DFT results

[r2SCAN] 4H-carborundum, (B_{C} + C_{i}) complex, 4H polytype, charge -1, Cs symmetry, further mode above the host's phonon bands: the only one, largest on a C with 4 Si as neighbours: ω_harm = 983 cm-1
[transition-state theory on r²SCAN+rVV10] single Au adatom on a pseudomorphic Au monolayer on Ru(0001) (remark: not checked against measurements; the added element's arrangement is assumed; only a scale, as the barrier is under 3 kT): k_hop per path along the easiest direction (T = 100 °C) = 7.4e+10 s⁻¹, k_hop per path along the easiest direction (T = 250 °C) = 1.6e+11 s⁻¹, k_hop per path along the easiest direction (T = 400 °C) = 2.4e+11 s⁻¹
[HSE06-D3(BJ)//r²SCAN+rVV10] hydrogen-passivated (2×1) reconstruction of the silicon (001) surface, outside the reaction site, reaction SiH2Cl2(g) → SiHCl2* + H* (dissociative adsorption) at neighbouring atoms of two dimers in one row (bare Si and bare Si), 2.36 nm² simulation cell (remark: not checked against measurements): E_ads of the unreacted molecule (negative = bound) = -0.58 eV, E_rxn (product vs. separated reactants) = -2.78 eV
[rev-vdW-DF2] gaseous Mo2Cl10 in the saturated vapor over solid Mo2Cl10, molecular solid, C2/m, 3 f.u. per primitive cell (remark: this method missed its lab check on differences between like compounds; melting and decomposition are ignored; the crystal's vibrations may need more k-points; the crystal's electronic state is unsure; this functional's sublimation energies depend on the pseudopotentials): vapour-phase mole fraction at the temperature where the vapour pressure reaches 1 Torr = 1.9e-05
[r²SCAN+rVV10 with HSE06 band edges] zincblende aluminium antimonide, Co_{i}, under the most favourable growth conditions for the dopant, Δμ_Co = -0.6 eV relative to the elemental phase (remark: a lower state may be missing; not checked against measurements): E_f(q = +2, EF = E_VBM) = 1.79 eV, E_f(q = +1, EF = E_VBM) = 1.42 eV, E_f(q = 0, EF = E_VBM) = 2.62 eV, E_f(q = -2, EF = E_VBM) = 5.67 eV, E_f(q = -3, EF = E_VBM) = 7.79 eV, formation energy with the Fermi level at midgap = 2.30 eV
[LC-ωPBE-D3(BJ)/SMD//B3LYP-D4] aqueous cleavage of the Si-Si bond of SiH(NH2)2-SiH3 (a cluster model of silicon-rich nitride) by HF2⁻, associative pathway, 3 additional explicit waters, etchant concentration 1 mol/L (remark: this method missed its lab check): free energy of the H-transfer transition state TS4 relative to the isolated reactants at 25 °C = 13.2 kJ mol⁻¹, G(product complex) − G(separated reactants) at 25 °C = -122.9 kJ mol⁻¹
[r²SCAN+rVV10] NEt3 adsorbed on bare Co(0001), adsorbed as the whole molecule, 1.19 per square nanometre: deformation energy of the surface = 0.24 eV, adsorbate preparation energy = 0.23 eV, interaction energy of adsorbate and substrate frozen in their adsorbed geometries = -1.61 eV, Ec^nl contribution to E_ads = -0.66 eV
[B2GP-PLYP-D3(BJ)//ωB97X-D3(BJ)] the gas-phase dissociative electron attachment e⁻ + SnMe(OMe)3 → SnMe(OMe)2 + OCH3⁻ (remark: not checked against measurements): thermochemical onset at 0 K = 1.80 eV
[PBEsol] S substituting for Co at the coincidence interface of Si-terminated CoSi2(111) with N-terminated wurtzite AlN(000-1), one solute atom per 1.10 nm², with AlN strained 0.7% and 0.7% to fit a 9:13 surface-cell match at 13.9° rotation (remark: not checked against measurements; an idealized interface, with no sites tried inside the AlN; the solute relaxes over 1 Å off that site): ΔE_seg for the lowest-energy segregation site, bulk CoSi2 substitutional reference (negative = attractive) = -0.42 eV
[RPBE//rev-vdW-DF2] MoO(NH3)* → Mo(NH2)(OH)* on the Mo/N-terminated β-Mo2N(001) surface (remark: this method puts whole depositions too far uphill; the program warned about an electronic state): ΔE_rxn (species adsorbed separately) = -0.29 eV
[HSE06] zincblende boron monoarsenide, P_{B} (remark: unreliable, as a larger cell changes the relaxation energy greatly): ⟨ħω⟩ (h⁺ capture, initial q = +1) = 43 meV
[RPBE on r²SCAN geometries] hexagonal tantalum disilicide (P6222), Li_{Ta}, chemical-potential range limited by precipitation of the pure elements or by vacancies forming spontaneously, without other compounds as competing phases (remark: not checked against measurements): heat of solution of bulk lithium at the Ta-rich limit = 2.00 eV, heat of solution of bulk lithium at the Si-rich limit = 0.67 eV